Computed values

* Cs2Ag3Te2F in C2/m: r²SCAN+rVV10 formation energy -1.06 eV/atom
* LuPaO4 in P4/mmm: r²SCAN formation energy -3.98 eV/atom